## V3Cu (Cmmm)
MS-B86bl results
calculated band-gap energy: 0.00 eV

## Al1 Ga2 In1 Mn2 (Pmm2), Pmm2 site ordering, fraction of unlike pairs = 100%
r²SCAN results
remark: doubtful
ΔE vs. Amm2 order: 2.569 meV atom⁻¹

## Ag9 Zn1 (P4/m)
SevenNet-0 (machine-learned potential) results
B0: 88 GPa

## Ta3NbRu4 (I4/mmm)
GGA-PBEsol results
mean density of states in a window of roughly ±0.2 eV centred on EF: 0.805 states/eV per atom

## Cu2 Ge1 Hg1 S2 Se1 Te1 (Cm)
PET-OMAD-S (machine-learned potential) results
E_f: -0.22 eV/atom

## Au5 Cr1 (Cmmm), uniaxial [010] strain of -2.4%
TM results
calculated band-gap energy: 0.00 eV

## Ba2 Co1 O2 S2 Zn1 (P3m1), (0001) in-plane biaxial strain of +1.2%
GGA-PBEsol results
remark: doubtful: the gap is so narrow that the bands may be inverted
directional harmonic mean hole mass ⟨1/mh*⟩⁻¹: 1.225 m_0

## Ti4CoAu (P4/mmm)
EAM (force field) results
remark: doubtful: it relaxed to a cell whose proportions differ from the given one's by over 8%
B0: 117 GPa

## Cu1 Mn1 Rb1 Te2 (I-4m2), uniaxial [001] strain of -2.4%
HSE results
magnetic moment: 1.00 Bohr magnetons per atom

## C2H6N4Se2 (P21/c), +1.5% biaxial strain in the (001) plane
rVV10 results
average electron effective mass: 2.71 m_0

## PbNb2S6 (P-31m)
SevenNet-l3i5 (machine-learned potential) results
remark: without LO-TO splitting
highest Γ-point phonon frequency: 352 cm-1

## Al1 Co3 Ge2 Ti2 W1 (Pm)
r²SCAN results
mean density of states in a window of roughly ±0.2 eV centred on EF: 0.618 states/eV per atom
spin polarization near EF: -13.83 %
highest spin magnetic moment among all atomic sites: 1.066 μ_B